Calculated properties

At the DFT (r2SCAN) level, Ga2RhNiCo2Mn2 [P-4m2] shows a Mn 3d PDOS at EF (states/eV/Mn atom) of 0.36, a Co 3d PDOS at EF (states/eV/Co atom) of 0.40, a Ni 3d PDOS at EF (states/eV/Ni atom) of 0.19, a Rh 4d PDOS at EF (states/eV/Rh atom) of 0.43, a Ga 4s PDOS at EF (states/eV/Ga atom) of 0.022 and a Ga 4p PDOS at EF (states/eV/Ga atom) of 0.19. At the DFT (r2SCAN) level, Pt4PdCa2Sb3 [P-4m2] shows a principal component of the electric field gradient at the calcium site of 0.94 ×10²¹ V/m², a quadrupole asymmetry parameter for calcium of 0.47, a Ca quadrupolar coupling constant CQ (absolute value) of 0.926 MHz, a highest nuclear quadrupole resonance frequency of calcium of 0.194 MHz, a principal component of the electric field gradient at the palladium site of -0.65 ×10²¹ V/m² and a quadrupole asymmetry parameter for palladium of 0.00. According to DFT (r2SCAN), SnCu2P2 [P-3m1] has a calculated SOC-corrected band gap of 0.00 eV. According to DFT (r2SCAN), La2GdAuO6 [P-1] has a magnetization M of 0.0 μ_B/atom.